Calculated properties

r²SCAN+rVV10 predicts that the etch step (*Si)SiF3 + HCl(g) → *SiH + SiClF3(g) (HCl breaking the last Si-Si back bond; once the site has reacted with 2 HF) on Si(111) with one H bonded to every outermost Si atom (1.15 nm² cell) has a zero-point energy contribution to the adsorption energy prior to reaction of 0.03 eV.